First-principles data

crystal	symmetry	system	method	result	lab value
Na3LiS4	P-6m2	(10-10) surface	r2SCAN+rVV10	surface energy 0.4 J/m2	-
LiZnP	F-43m	gap: HSE06, wavelength: 589, thickness: 500	r2SCAN with independent particles and HSE06's gap	spread of the onset of absorption between polarisations 0.00 eV; absorption coefficient at 589 nm 0.00 per μm; limiting solar efficiency of a film 500 nm thick 6.8 %; electronic permittivity by independent particles 8.41	-
orthorhombic Fe5Ir7	No. 65	(041) surface plane	r2SCAN meta-GGA	surface energy 2.5 J/m2	-
monoclinic Pr2C2Te	No. 15	-	r2SCAN meta-GGA	bulk modulus 68 GPa	-
TiMo7	Im-3m	-	r2SCAN meta-GGA	formation energy -0.1 eV/atom	-
orthorhombic BaCaPb	No. 62	(001) surface plane	r2SCAN meta-GGA	surface energy 0.6 J/m2	-
orthorhombic SrCo2GeN	No. 63	-	r2SCAN meta-GGA	shear modulus 71 GPa; Young's modulus 175 GPa	-
alpha-quartz SiO2	P3221	(01-11) surface	r2SCAN meta-GGA	ionization energy 8.3 eV	SiO2 (amorphous): ionisation energy = 9.4 eV
Ni3(PO4)(P2O7)	P21/c	-	r2SCAN+U	bulk modulus 66 GPa	-
tetragonal ordered Ga0.5Al0.5Sb	No. 115	-	G0W0 from HSE06	least direct gap by G0W0 from HSE06 1.48 eV; excess of the least direct gap over the band gap by G0W0 from HSE06 0.15 eV	-
tetragonal SrPd2Pb2	No. 129	-	r2SCAN meta-GGA	formation energy -0.5 eV/atom	-
beta-K2SO4-type barium orthosilicate	-	(210) surface plane	r2SCAN meta-GGA	surface energy 0.8 J/m2	-